- Hf2CN(010) in #59, 4.5 Å thick: PBEsol density of states N(E) averaged over approximately E_F ± 0.2 eV 0.333 states/eV per atom
- Ru2Y5(001) in #15, 10.7 Å thick: PBE density of states N(E) averaged over approximately E_F ± 0.2 eV 0.779 states/eV per atom
- TiHfC(100) in #65, 3.5 Å thick: PBE density of states N(E) averaged over approximately E_F ± 0.2 eV 1.479 states/eV per atom
- Al3CoTi2(110) in #99, 6.1 Å thick: PBE density of states N(E) averaged over approximately E_F ± 0.2 eV 1.042 states/eV per atom